Computed values

Task: estimate the DFT (r2SCAN) result for an O vacancy with added 2 H near the interface of amorphous SiO2 on amorphous InGaZnO4 (0.8 Å into the amorphous InGaZnO4 from interface 1) (remark: one site in one model; a lower structure may be missing; the passivant doesn't stay bonded at the defect; includes a wider rearrangement of the stack; an unsure charge correction; its depth differs with its charge; not checked against measurements).
Answer: Eb relative to 2 free H atoms (positive if bound), EF at the VBM of a-InGaZnO4 9.63 eV, total binding energy with respect to 2 isolated H atoms (positive = stable), Fermi level at the middle of the a-InGaZnO4 band gap 8.12 eV and binding energy against dissociation into 2 free H atoms (positive = bound), at EF = EC of amorphous InGaZnO4 6.61 eV

Q: What does hybrid DFT (HSE06) give for V_O with 2 added H near the a-Al2O3/a-InGaZnO4 interface (0.6 Å into the amorphous Al2O3 from interface 1) (remark: one site in one model; a lower structure may be missing; the passivant doesn't stay bonded at the defect; not checked against measurements)?
A: The Eb relative to 2 free H atoms (positive if bound), EF at the VBM of a-InGaZnO4 is 9.90 eV, the total binding energy with respect to 2 isolated H atoms (positive = stable), Fermi level at the middle of the a-InGaZnO4 band gap is 7.28 eV and the binding energy against dissociation into 2 free H atoms (positive = bound), at EF = EC of amorphous InGaZnO4 is 4.65 eV.